We ran transition-state theory on r2SCAN+rVV10 on the reaction [C2H6N]* + Ru(tmm)(CO)3 → [C2H6N]Ru(tmm)(CO)2* + CO (Ru(tmm)(CO)3 = tricarbonyl(trimethylenemethane)ruthenium) at a full inhibitor layer of (dimethylamino)trimethylsilane (bound by SiMe3(NMe2) → SiC3H9* + C2H6N*; 0.8 per nm²) on clean a-HfO₂ surface (1.19 nm² supercell, gas pressure 10 Pa) (remark: not checked against measurements; an unconfirmed saddle; one patch of a glass that a learned potential made; with estimated vibrations) and found that its log10 of the site-normalized net reaction rate in s⁻¹ at 150 °C, with competing channels neglected is -17.2, its log10 of the site-normalized net reaction rate in s⁻¹ at 250 °C, with competing channels neglected is -14.1 and its log10 of the site-normalized net reaction rate in s⁻¹ at 350 °C, with competing channels neglected is -11.9.